Q: What does HSE06 give for Rb2MgSe2 (No. 72)?
A: The theoretical band gap E_g is 3.24 eV.